First-principles data

epsilon-TiH2, at 3 GPa | DFT (LDA) | electronic DOS in a window of about ±0.2 eV centered on the Fermi energy 0.331 states/eV per atom
Nb3 Ti1 (space group #123), on the lattice of TiW3 | DFT (r2SCAN) | electronic DOS in a window of about ±0.2 eV centered on the Fermi energy 1.461 states/eV per atom | ⟨vF⟩ 4.303 10⁵ m/s | direction-averaged ωp 7.865 eV | basal-plane Drude plasma energy ħω_p 8.185 eV | ωp ∥ c 7.183 eV | orientationally averaged ρλ figure of merit 4.317 10⁻¹⁶ Ω m²